Computed values

r2SCAN+rVV10 run on amorphous La2Si2O7, one triplet O2 molecule, at one cell's lowest site, centred 2.67 Å from the nearest atom of the undisturbed glass, closest contact O to O 2.65 Å, at rest (remark: a learned potential made the glass; the search can miss sites where the gas takes an electron or reacts) finished: Bader charge of the molecule = -0.06 e, share of the free molecule's spin that stays on it = 0.97, bond length in the molecule = 1.224 Å, largest displacement of an atom of the glass = 0.11 Å, strain energy of the glass = 0.07 eV
r2SCAN+rVV10 run on vitreous GeS₂, one HF molecule, single-cell bottleneck, center-to-nearest-atom distance 2.71 Å in the pristine glass, closest approach 2.42 Å between H and S, evaluated at the transition state (remark: a learned potential made the glass) finished: Bader charge of the molecule = -0.05 e, bond length in the molecule = 0.939 Å, largest displacement of an atom of the glass = 0.38 Å, strain energy of the glass = 0.07 eV
r2SCAN+rVV10 run on vitreous Zr₂Al₂O₇, one H2 molecule, energetically preferred site in one glass model, centered 2.26 Å from the nearest atom of the unperturbed network, closest approach H–O at 2.01 Å, guest at rest (remark: a learned potential made the glass; for the intact gas, which may also react with the glass) finished: Bader charge of the molecule = -0.01 e, bond length in the molecule = 0.761 Å, largest displacement of an atom of the glass = 0.10 Å, strain energy of the glass = 0.06 eV
r2SCAN+rVV10 run on amorphous As2Se3, one CH4 molecule, at one cell's lowest site, centred 2.63 Å from the nearest atom of the undisturbed glass, closest contact H to Se 2.70 Å, at rest (remark: a learned potential made the glass) finished: Bader charge of the molecule = -0.04 e, longest bond length in the molecule = 1.094 Å, largest displacement of an atom of the glass = 0.85 Å, strain energy of the glass = 0.16 eV
r2SCAN+rVV10 run on borosilicate glass (BSG) with 4 B atoms per 15 Si atoms (Si₃₀B₈O₇₂ cell), one N2 molecule, at one cell's bottleneck, in a ring of 7 Si, 3 B and 10 O atoms, centred 2.42 Å from the nearest atom of the undisturbed glass, closest contact N to B 2.66 Å, at the transition state (remark: the glass is a bond-switching model) finished: Bader charge of the molecule = -0.01 e, bond length in the molecule = 1.112 Å, largest displacement of an atom of the glass = 0.40 Å, strain energy of the glass = 0.21 eV